First-principles data

Compound & Space group & Theory & Result \\
\hline
MnHfTaO$_6$ & No. 102 & r2SCAN+U & electron density of states mass 14 m_e; effective density of conduction states at 300 K 1.4e+21 per cm³; distance to the next conduction band of its spin 0.00 eV; hole mass 4.7 m_e; hole density of states mass 9.6 m_e; effective density of valence states at 300 K 7.5e+20 per cm³ \\
C$_{14}$H$_{14}$BrNO & No. 2 & r2SCAN+rVV10 & electron density of states mass 8.4 m_e; effective density of conduction states at 300 K 6.1e+20 per cm³; distance to the next conduction band 0.09 eV; hole mass 4.4 m_e; hole density of states mass 3.8 m_e; effective density of valence states at 300 K 1.8e+20 per cm³ \\
LiAsSe2 & P1 & DFT-r2SCAN & electron density of states mass 0.76 m_e; effective density of conduction states at 300 K 1.7e+19 per cm³; distance to the next conduction band 0.28 eV; hole mass 0.56 m_e; hole density of states mass 0.84 m_e; effective density of valence states at 300 K 1.9e+19 per cm³ \\
Ba$_3$Cr$_2$ZrO$_9$ & No. 5 & r2SCAN+U & electron density of states mass 15 m_e; effective density of conduction states at 300 K 1.5e+21 per cm³; distance to the next conduction band of its spin 0.00 eV; hole mass 5.5 m_e; hole density of states mass 8.3 m_e; effective density of valence states at 300 K 6e+20 per cm³ \\